DFT results

| Crystal | Theory | Remark | Work of separation [J/m²] | Work of adhesion (at most twice the metal's surface energy) [J/m²] | Contact angle [degrees] |
|---|---|---|---|---|---|
| TiN(001) coating on La<sub>2</sub>SiO<sub>5</sub>(100) | r2SCAN+rVV10 | this method failed a lab check: a work of adhesion's change between two substrates | 1.16 | 1.16 | 111 |